r²SCAN gives Hf2TaCo2 intermetallic in Immm a V/N of 16.4 Å³ per atom.